formula  space group  case  method  net magnetic moment μ [μ_B/atom]
FePt₂Ni  P4/mmm  -1.5% biaxial strain in the (001) plane  PBEsol  1.16